[rVV10] GaB3N2P2 [Cm, No. 8], neutral phosphorus vacancy defect (next to 2 B), supercell size: 32 atoms, reference: pure elements: ΔE_f = 1.31 eV